* monoclinic WMo2VTe8 in Pm, +2.4% biaxial strain in (001), no Poisson relaxation: LDA DOS within ~0.4 eV of E_F 0.409 states/eV per atom
* Y2Fe5Ni5 in Amm2: PBE DOS within ~0.4 eV of E_F 0.990 states/eV per atom, spin polarization ratio near the Fermi energy -45.69 %, highest spin moment of any atom 2.423 Bohr magnetons
* tetragonal rutile vanadium dioxide: PBEsol DOS within ~0.4 eV of E_F 0.557 states/eV per atom, spin polarization ratio near the Fermi energy 77.93 %, highest spin moment of any atom 1.014 Bohr magnetons
* rock-salt lanthanum antimonide: PBE DOS within ~0.4 eV of E_F 0.197 states/eV per atom
* Li6In5Al in P3m1, at 5 GPa: LDA DOS within ~0.4 eV of E_F 0.144 states/eV per atom
* Au3InSn4 in P-3m1: LDA DOS within ~0.4 eV of E_F 0.401 states/eV per atom
* trigonal NbTa2ReS8 in P3m1: LDA DOS within ~0.4 eV of E_F 0.627 states/eV per atom
* W2NbMoGe2Si6 in Pm: PBEsol+SOC DOS within ~0.4 eV of E_F 0.236 states/eV per atom
* orthorhombic ordered W5Ge0.5Si2.5 in Fmm2, under uniaxial strain of +2.4% in the [010] direction: r²SCAN+rVV10 DOS within ~0.4 eV of E_F 0.522 states/eV per atom
* monoclinic SnGe10Si in Pm, shear strain of +1.5% between the [001] and [010] directions: PBE DOS within ~0.4 eV of E_F 0.052 states/eV per atom
* rhombohedral AuVO2 in R-3m, ferromagnetic: PBE+D3(BJ) DOS within ~0.4 eV of E_F 0.489 states/eV per atom, spin polarization ratio near the Fermi energy 61.89 %, highest spin moment of any atom 0.772 Bohr magnetons
* CoAl in R-3m, no spin: PBE DOS within ~0.4 eV of E_F 1.084 states/eV per atom, E − E(FM start) 19.39 meV per Co atom
* TiPt3SSe7 in Pm, +2.4% uniaxial strain along [010]: PBE DOS within ~0.4 eV of E_F 0.234 states/eV per atom
* TiV2NbO8 in Immm: LDA DOS within ~0.4 eV of E_F 0.502 states/eV per atom, spin polarization ratio near the Fermi energy 75.65 %, highest spin moment of any atom 1.208 Bohr magnetons
* monoclinic ordered Sn0.25Ge0.75 in Cm: PBE DOS within ~0.4 eV of E_F 0.106 states/eV per atom
* monoclinic TiMo2SnSe8 in C2/m, under uniaxial strain of -3% in the [001] direction: PBEsol DOS within ~0.4 eV of E_F 0.499 states/eV per atom, strain energy 3.151 meV per atom, σ_uniaxial (tensile > 0) -1.565 GPa
* cubic palladium diselenide in Pa-3: PBE DOS within ~0.4 eV of E_F 0.577 states/eV per atom
* hexagonal Mg2CeCu9 in P6_3/mmc, (11-20)-plane biaxial strain: -1%: LDA DOS within ~0.4 eV of E_F 0.866 states/eV per atom, strain energy 1.846 meV per atom, avg. in-plane stress (+ = tension) -2.237 GPa
* hexagonal Si3Sb4 in P6_3/m: vdW-DF-cx DOS within ~0.4 eV of E_F 0.321 states/eV per atom
* orthorhombic PdNi6AuIn4 in Pmm2: r2SCAN DOS within ~0.4 eV of E_F 0.676 states/eV per atom
* spinel MnTi2O4: BLYP DOS within ~0.4 eV of E_F 0.555 states/eV per atom, spin polarization ratio near the Fermi energy -38.98 %, highest spin moment of any atom 4.050 Bohr magnetons
* trigonal W3ReS4Se4 in P3m1, (0001)-plane biaxial strain: -1%: r²SCAN+D3(BJ) DOS within ~0.4 eV of E_F 0.229 states/eV per atom, strain energy 2.342 meV per atom, avg. in-plane stress (+ = tension) -2.010 GPa
* orthorhombic ReSSe in Imm2: PBE+D3(BJ) DOS within ~0.4 eV of E_F 0.557 states/eV per atom, spin polarization ratio near the Fermi energy 12.61 %, highest spin moment of any atom 0.472 Bohr magnetons
* In5GaAsBi5 in Pmm2: r²SCAN+D3(BJ) (remark: doubtful: the average over energy may be far from the value at the Fermi level itself, and can even change the other way) DOS within ~0.4 eV of E_F 0.292 states/eV per atom